First-principles data

compound, symmetry, method, result
spinel CoMn2O4, -, r2SCAN+U shifted to the HSE06 gap, calculated onset–gap separation (E_onset − E_gap) 0.03 eV; direct absorption edge (α = 10 μm⁻¹) 3.25 eV; direct contribution to the absorption coefficient at 589 nm 0.00 per μm; ideal PCE at 0.5 μm absorber thickness (direct transitions only) 8.1 %
Ag1 I4, P1, r2SCAN+rVV10 shifted to the HSE06 gap, calculated onset–gap separation (E_onset − E_gap) 0.29 eV; direct absorption edge (α = 10 μm⁻¹) 2.24 eV; ideal PCE at 0.5 μm absorber thickness (direct transitions only) 19.0 %
Ca1 Sr2 Te3, P-3m1, r2SCAN shifted to the HSE06 gap + spin-orbit coupling, calculated onset–gap separation (E_onset − E_gap) 0.98 eV; direct absorption edge (α = 10 μm⁻¹) 3.36 eV; direct contribution to the absorption coefficient at 589 nm 0.00 per μm; ideal PCE at 0.5 μm absorber thickness (direct transitions only) 2.3 %
Fe1 Na6 S4, P6_3mc, r2SCAN shifted to the HSE06 gap, calculated onset–gap separation (E_onset − E_gap) 0.02 eV; direct absorption edge (α = 10 μm⁻¹) 4.71 eV; direct contribution to the absorption coefficient at 589 nm 0.00 per μm; ideal PCE at 0.5 μm absorber thickness (direct transitions only) 10.1 %
rhombohedral B4C, -, r2SCAN shifted to the HSE06 gap, calculated onset–gap separation (E_onset − E_gap) 0.21 eV; direct absorption edge (α = 10 μm⁻¹) 3.46 eV; direct contribution to the absorption coefficient at 589 nm 0.00 per μm; ideal PCE at 0.5 μm absorber thickness (direct transitions only) 8.0 %
Ag1 Ca1 Te3 Y1, Cmcm, r2SCAN+rVV10 shifted to the HSE06 gap, calculated onset–gap separation (E_onset − E_gap) 0.38 eV; direct absorption edge (α = 10 μm⁻¹) 2.66 eV; direct contribution to the absorption coefficient at 589 nm 2.4 per μm; ideal PCE at 0.5 μm absorber thickness (direct transitions only) 19.4 %
Cs2 Na1 P2 Sc1, Ibam, r2SCAN+rVV10 shifted to the HSE06 gap, calculated onset–gap separation (E_onset − E_gap) 0.42 eV; direct absorption edge (α = 10 μm⁻¹) 2.62 eV; direct contribution to the absorption coefficient at 589 nm 0.00 per μm; ideal PCE at 0.5 μm absorber thickness (direct transitions only) 12.4 %
Ba3Zr2S7, I4/mmm, r2SCAN+rVV10 shifted to the HSE06 gap, calculated onset–gap separation (E_onset − E_gap) 0.40 eV; direct absorption edge (α = 10 μm⁻¹) 2.49 eV; direct contribution to the absorption coefficient at 589 nm 0.82 per μm; ideal PCE at 0.5 μm absorber thickness (direct transitions only) 17.4 %
Cu1 Pb1 S3 Y1, Pnma, r2SCAN shifted to the HSE06 gap + spin-orbit coupling, calculated onset–gap separation (E_onset − E_gap) 0.25 eV; direct absorption edge (α = 10 μm⁻¹) 2.59 eV; direct contribution to the absorption coefficient at 589 nm 0.00 per μm; ideal PCE at 0.5 μm absorber thickness (direct transitions only) 13.9 %
Pb2 S8 Zr3, C2/m, r2SCAN+rVV10 shifted to the HSE06 gap, calculated onset–gap separation (E_onset − E_gap) 0.33 eV; direct absorption edge (α = 10 μm⁻¹) 2.40 eV; direct contribution to the absorption coefficient at 589 nm 5.7 per μm; ideal PCE at 0.5 μm absorber thickness (direct transitions only) 17.7 %
Cl4 Cs1 Rb1 Sn1, I4mm, r2SCAN+rVV10 shifted to the HSE06 gap, calculated onset–gap separation (E_onset − E_gap) 0.00 eV; direct absorption edge (α = 10 μm⁻¹) 2.19 eV; direct contribution to the absorption coefficient at 589 nm 3.7 per μm; ideal PCE at 0.5 μm absorber thickness (direct transitions only) 21.1 %
monoclinic As2Te3, -, r2SCAN+rVV10 shifted to the HSE06 gap, calculated onset–gap separation (E_onset − E_gap) 0.14 eV; direct absorption edge (α = 10 μm⁻¹) 1.15 eV; direct contribution to the absorption coefficient at 589 nm 73 per μm; ideal PCE at 0.5 μm absorber thickness (direct transitions only) 22.7 %
Al1 Ca1 K1 Te3, Cmcm, r2SCAN+rVV10 shifted to the HSE06 gap, calculated onset–gap separation (E_onset − E_gap) 0.53 eV; direct absorption edge (α = 10 μm⁻¹) 3.82 eV; direct contribution to the absorption coefficient at 589 nm 0.37 per μm; ideal PCE at 0.5 μm absorber thickness (direct transitions only) 12.0 %
BiSbS3, Pnma, r2SCAN shifted to the HSE06 gap + spin-orbit coupling, calculated onset–gap separation (E_onset − E_gap) 0.12 eV; direct absorption edge (α = 10 μm⁻¹) 2.01 eV; direct contribution to the absorption coefficient at 589 nm 13 per μm; ideal PCE at 0.5 μm absorber thickness (direct transitions only) 29.1 %
Cs1 Ge1 I6 Ti1, C2, r2SCAN+U+rVV10 shifted to the HSE06 gap, calculated onset–gap separation (E_onset − E_gap) 0.11 eV; direct absorption edge (α = 10 μm⁻¹) 3.02 eV; direct contribution to the absorption coefficient at 589 nm 4.5 per μm; ideal PCE at 0.5 μm absorber thickness (direct transitions only) 19.4 %
C6H10MnN8O, P-1, r2SCAN+rVV10 shifted to the HSE06 gap, calculated onset–gap separation (E_onset − E_gap) 0.27 eV; direct absorption edge (α = 10 μm⁻¹) 4.28 eV; direct contribution to the absorption coefficient at 589 nm 0.00 per μm; ideal PCE at 0.5 μm absorber thickness (direct transitions only) 6.3 %
Br8 Cu2 Mn1, P-1, r2SCAN+U+rVV10 shifted to the HSE06 gap, calculated onset–gap separation (E_onset − E_gap) 0.03 eV; direct absorption edge (α = 10 μm⁻¹) 1.63 eV; direct contribution to the absorption coefficient at 589 nm 15 per μm; ideal PCE at 0.5 μm absorber thickness (direct transitions only) 30.8 %
Cl6 Nb1 Rb2 Tl1, I4/m, r2SCAN+rVV10 shifted to the HSE06 gap, calculated onset–gap separation (E_onset − E_gap) 1.64 eV; direct absorption edge (α = 10 μm⁻¹) 4.07 eV; direct contribution to the absorption coefficient at 589 nm 0.0078 per μm; ideal PCE at 0.5 μm absorber thickness (direct transitions only) 6.2 %
As3 Be2 Ge2 P1, C2, r2SCAN shifted to the HSE06 gap, calculated onset–gap separation (E_onset − E_gap) 1.16 eV; direct absorption edge (α = 10 μm⁻¹) 2.66 eV; direct contribution to the absorption coefficient at 589 nm 0.047 per μm; ideal PCE at 0.5 μm absorber thickness (direct transitions only) 6.9 %
NaCuZrCl6, P-31c, r2SCAN+rVV10 shifted to the HSE06 gap, calculated onset–gap separation (E_onset − E_gap) 0.02 eV; direct absorption edge (α = 10 μm⁻¹) 2.74 eV; direct contribution to the absorption coefficient at 589 nm 0.00 per μm; ideal PCE at 0.5 μm absorber thickness (direct transitions only) 7.1 %
Mn1 Pa1 S2 Te1, P2_1/m, r2SCAN shifted to the HSE06 gap, calculated onset–gap separation (E_onset − E_gap) 0.04 eV; direct absorption edge (α = 10 μm⁻¹) 0.96 eV; direct contribution to the absorption coefficient at 589 nm 24 per μm; ideal PCE at 0.5 μm absorber thickness (direct transitions only) 26.6 %
Ba1 Cd1 S2, Pnma, r2SCAN+rVV10 shifted to the HSE06 gap, calculated onset–gap separation (E_onset − E_gap) 0.25 eV; direct absorption edge (α = 10 μm⁻¹) 3.59 eV; direct contribution to the absorption coefficient at 589 nm 0.00 per μm; ideal PCE at 0.5 μm absorber thickness (direct transitions only) 6.3 %
Cl4 F2 Nb1 Rb2, C2/m, r2SCAN+rVV10 shifted to the HSE06 gap, calculated onset–gap separation (E_onset − E_gap) 0.55 eV; direct absorption edge (α = 10 μm⁻¹) 3.23 eV; direct contribution to the absorption coefficient at 589 nm 0.00 per μm; ideal PCE at 0.5 μm absorber thickness (direct transitions only) 1.6 %
Br5 Cs2 I1 Si1, I4mm, r2SCAN+rVV10 shifted to the HSE06 gap, calculated onset–gap separation (E_onset − E_gap) 0.53 eV; direct absorption edge (α = 10 μm⁻¹) 4.02 eV; direct contribution to the absorption coefficient at 589 nm 0.14 per μm; ideal PCE at 0.5 μm absorber thickness (direct transitions only) 10.9 %
Ag1 Fr1 Se3 U1, Cmcm, r2SCAN+rVV10 shifted to the HSE06 gap, calculated onset–gap separation (E_onset − E_gap) 0.18 eV; direct absorption edge (α = 10 μm⁻¹) 2.44 eV; direct contribution to the absorption coefficient at 589 nm 0.00 per μm; ideal PCE at 0.5 μm absorber thickness (direct transitions only) 14.1 %
Ag1 O10 V4, P1, r2SCAN+U shifted to the HSE06 gap, calculated onset–gap separation (E_onset − E_gap) 0.09 eV; direct absorption edge (α = 10 μm⁻¹) 1.71 eV; direct contribution to the absorption coefficient at 589 nm 4.4 per μm; ideal PCE at 0.5 μm absorber thickness (direct transitions only) 25.2 %
Be1 Hg3 Se4, I-42m, r2SCAN+rVV10 shifted to the HSE06 gap, calculated onset–gap separation (E_onset − E_gap) 0.04 eV; direct absorption edge (α = 10 μm⁻¹) 2.32 eV; direct contribution to the absorption coefficient at 589 nm 8.5 per μm; ideal PCE at 0.5 μm absorber thickness (direct transitions only) 24.9 %
Hg1 Np1 O6 Sc1, P312, r2SCAN shifted to the HSE06 gap + spin-orbit coupling, calculated onset–gap separation (E_onset − E_gap) 0.27 eV; direct absorption edge (α = 10 μm⁻¹) 3.74 eV; direct contribution to the absorption coefficient at 589 nm 0.00 per μm; ideal PCE at 0.5 μm absorber thickness (direct transitions only) 11.5 %
Mg1 O4 Ti2, P2_1, r2SCAN+U shifted to the HSE06 gap, calculated onset–gap separation (E_onset − E_gap) 0.20 eV; direct absorption edge (α = 10 μm⁻¹) 2.89 eV; direct contribution to the absorption coefficient at 589 nm 0.00 per μm; ideal PCE at 0.5 μm absorber thickness (direct transitions only) 14.8 %
Rb2AmP4O12, I-4, r2SCAN shifted to the HSE06 gap, calculated onset–gap separation (E_onset − E_gap) 1.49 eV; direct absorption edge (α = 10 μm⁻¹) 3.71 eV; direct contribution to the absorption coefficient at 589 nm 0.024 per μm; ideal PCE at 0.5 μm absorber thickness (direct transitions only) 3.7 %
CaSc2Se4, Cmcm, r2SCAN shifted to the HSE06 gap, calculated onset–gap separation (E_onset − E_gap) 0.71 eV; direct absorption edge (α = 10 μm⁻¹) 2.88 eV; direct contribution to the absorption coefficient at 589 nm 2.5 per μm; ideal PCE at 0.5 μm absorber thickness (direct transitions only) 13.0 %
Mg1 Po2 Rb2, Ibam, r2SCAN shifted to the HSE06 gap + spin-orbit coupling, calculated onset–gap separation (E_onset − E_gap) 0.07 eV; direct absorption edge (α = 10 μm⁻¹) 2.98 eV; direct contribution to the absorption coefficient at 589 nm 3.6 per μm; ideal PCE at 0.5 μm absorber thickness (direct transitions only) 26.1 %